DFT results

formula, case, functional, remark, result
amorphous GaZnO_x (Ga/Zn = 1/2), "O atom (bonded to 1 Ga and 3 Zn at 1.90 to 2.23 Å), defect-free, quenched sample 6", r2SCAN with semicore states, such values missed their lab check; a learned potential made the glass, ¹⁷O quadrupolar coupling constant C_Q -2.33 MHz
"amorphous multicomponent oxide with In, Ga and Zn cations in a mole ratio of 1:4:1", "O atom (of a hydroxyl; neighbours Zn at 2.01 Å (which has 4 O), Ga at 2.01 Å (5 O); H at 0.966 Å; 0.97 Å from the defect) at interstitial H (charge +1; as a hydroxyl; nearest metals Ga at 2.4 Å, Ga at 2.4 Å, Zn at 2.4 Å, Ga at 2.8 Å and Zn at 3.1 Å)", HSE06 on r2SCAN geometries, such values missed their lab check; a learned potential made the glass, ¹⁷O quadrupolar coupling constant C_Q -6.08 MHz; EFG tensor asymmetry 0.85
"amorphous multicomponent oxide with In, Ga and Zn cations in a mole ratio of 1:3:6", "O atom (bonded to 2 In and 2 Zn; 3.50 Å from the defect) at interstitial H (charge -1; as a hydroxyl; nearest metals Zn at 2.5 Å, Zn at 2.6 Å, In at 2.7 Å, In at 2.8 Å and In at 3.1 Å)", r2SCAN meta-GGA, "such values missed their lab check; a learned potential made the glass; metals trap two of the electrons, and in HSE06 such forms are almost never as stable as charge +1", ¹⁷O quadrupolar coupling constant C_Q -3.42 MHz; EFG tensor asymmetry 0.80
amorphous InZnO_x (In/Zn = 1/3), "O atom (bonded to 1 In and 3 Zn; 3.47 Å from the defect) at an O vacancy (charge +2; the missing O was bonded to 4 Zn; nearest metals Zn at 1.5 Å, Zn at 1.9 Å, Zn at 2.8 Å, Zn at 2.9 Å and Zn at 3.0 Å)", LAK on r2SCAN geometries, such values missed their lab check; a learned potential made the glass; includes a lasting rearrangement of the glass, ¹⁷O quadrupolar coupling constant C_Q 1.49 MHz
"amorphous multicomponent oxide with In, Ga and Zn cations in a mole ratio of 2:1:2", "O atom (bonded to 3 In; 3.61 Å from the defect) at an O vacancy (charge +2; the missing O was bonded to 2 In, 1 Ga and 1 Zn; nearest metals Ga at 1.6 Å, Zn at 2.1 Å, In at 2.6 Å, In at 2.8 Å and Zn at 3.4 Å)", r2SCAN meta-GGA, such values missed their lab check; a learned potential made the glass, ¹⁷O quadrupolar coupling constant C_Q 3.73 MHz; EFG tensor asymmetry 0.53
amorphous In-Zn oxide (In:Zn = 1:5), "O atom (bonded to 2 In and 2 Zn; 2.93 Å from the defect) at an O vacancy holding one H (charge +1; as H on metal; the missing O was bonded to 4 Zn; nearest metals Zn at 1.9 Å, Zn at 2.0 Å, Zn at 2.0 Å, Zn at 2.6 Å and In at 3.0 Å)", LAK on r2SCAN geometries, "such values missed their lab check; a learned potential made the glass; the sign means little, as η is near 1", ¹⁷O quadrupolar coupling constant C_Q 2.54 MHz
InGaZnO4 in the amorphous state, "O atom (bonded to 2 In, 1 Ga and 1 Zn; 2.90 Å from the defect) at interstitial H (charge -1; as H on metal; nearest metals Zn at 1.6 Å, In at 1.9 Å, Zn at 2.5 Å, Ga at 3.5 Å and Ga at 3.5 Å)", LAK on r2SCAN geometries, such values missed their lab check; a learned potential made the glass; usually not the lowest form at this charge, ¹⁷O quadrupolar coupling constant C_Q 1.57 MHz
"amorphous multicomponent oxide with In, Ga and Zn cations in a mole ratio of 3:2:1", "O atom (bonded to 2 Ga and 1 Zn; 3.41 Å from the defect) at an O vacancy (charge +2; the missing O was bonded to 1 In, 1 Ga and 2 Zn; nearest metals Ga at 2.3 Å, Zn at 2.3 Å, Zn at 2.5 Å, In at 2.6 Å and Zn at 3.1 Å)", HSE06 on r2SCAN geometries, such values missed their lab check; a learned potential made the glass, ¹⁷O quadrupolar coupling constant C_Q 5.62 MHz